First-principles data

At the AM05 level, Al4NP2As (space group Pmm2) (remark: doubtful) shows a CBM effective mass of 0.21 m_e.
At the MACE-MPA-0+D3(BJ) (machine-learned potential) level, tetragonal silver indium aluminum selenide (AgIn4AlSe8) (space group P-42m) shows a single-crystal elastic constant C44 of 20.29 GPa, an isotropic Poisson ratio (VRH) of 0.312, a longitudinal acoustic velocity (polycrystalline average) of 3.200 km s⁻¹, a polycrystalline shear wave velocity of 1.674 km s⁻¹ and a θ_D from elastic constants of 184.5 K.
At the rev-vdW-DF2 level, TaWMo2Se8 (space group P-6m2) (+3% biaxial strain in the (0001) plane) shows a mean density of states in a window of roughly ±0.4 eV centred on E_F of 0.216 states/eV per atom, a total energy per atom referenced to zero strain of 23.31 meV atom⁻¹ and an avg. in-plane stress (+ = tension) of 5.755 GPa.
According to r2SCAN, orthorhombic calcium manganese oxide (CaMn2O5) (space group Pmmn) (under uniaxial strain of +1% in the [001] direction) has an a-axis lattice constant of 3.733 Å, a b lattice parameter of 11.60 Å, a c-axis length of 3.836 Å, a crystal density of 4.596 g/cm³, a mean NN distance of 1.894 Å and a smallest first-neighbour distance of oxygen of 1.762 Å.
At the HSE06 level, CuNbO3 (space group P21/c) (-0.8% biaxial strain in the (100) plane) shows a strong-absorption onset (α = 10 μm⁻¹) of 2.337 eV, a reflectivity R(λ = 589 nm) of 28.50 %, a refractive index n (λ = 589 nm) of 3.289, a 589 nm extinction coefficient of 0.062, a refractive index n (λ = 193 nm) of 2.590 and a 193 nm extinction coefficient of 1.121.
According to r2SCAN, monoclinic Al2GaIn5N2P6 (space group Cm) (under uniaxial strain of -1% in the [001] direction) has an a-axis lattice constant of 25.66 Å, a b lattice parameter of 3.912 Å, a c-axis length of 6.696 Å, a crystal density of 4.520 g/cm³, a mean NN distance of 2.290 Å and a smallest first-neighbour distance of indium of 2.168 Å.
At the PET-OMAD-S (machine-learned potential) level, BeHg3Te3S (space group R3m) shows a cell volume per atom of 28.5 Å3/atom.
According to evGW0@r2SCAN, monoclinic barium lanthanum oxide (Ba2La2O5) (space group P2_1/c) has a calculated direct band gap of 5.921 eV.